Calculated properties

| compound | space group | method | remark | result |
|---|---|---|---|---|
| TiHfZn2O6 | R3 | DFT-PBEsol | - | elastic Debye temperature 503.9 K |
| Cu2Al2Se3Te | C2 | DFT-r2SCAN | without LO-TO splitting | highest zone-center phonon 359 cm-1 |